Q: What does HSE12s give for GeS2 in Fdd2 (-1.6% uniaxial strain along [010])?
A: The computed band gap is 3.61 eV.
Experiment gives unstrained GeS2 (amorphous) an optical gap of 3.07 eV (298 K, Tauc gap).